Crystal & Symmetry & Functional & Computed direct gap E$_{g}$,dir with spin-orbit coupling included [eV] \\
\hline
Pb$_{3}$O$_{2}$(SO$_{3}$) & Cmc2$_{1}$, No. 36 & r2SCAN+rVV10 & 2.86 \\
Cs3KAu2H6 & P-3m1 & r2SCAN+rVV10 & 2.46 \\
InSbF4 & P21/c & r2SCAN+rVV10 & 3.31 \\
Rb$_{4}$SnO$_{4}$ & P$\bar{1}$, No. 2 & r2SCAN & 2.90 \\
Cs2SiTeSe2 & C2/m & r2SCAN+rVV10 & 2.16 \\
K4PtP2S8 & P-1 & r2SCAN+rVV10 & 2.25 \\
Cd$_{2}$PtO$_{4}$ & Pbam, No. 55 & r2SCAN & 1.08 \\
TcSbO$_{2}$F$_{8}$ & P2$_{1}$/c, No. 14 & r2SCAN+rVV10 & 3.70 \\